DFT results

MoP (P-6m2), free-standing 0.59 nm diameter [0001] nanowire, 6 atoms per repeat, as Mo3P3 | RPBE on rescaled r2SCAN geometries | DOS at E_F: 0.154 states/(eV atom)
Rh (#225), freestanding nanowire (growth direction [111], diameter 1.06 nm), 42 atoms per repeat | r²SCAN (remark: magnetic here, unlike the bulk, perhaps spuriously; functionals differ widely on its moments) | DOS at E_F: 1.12 states/(eV atom)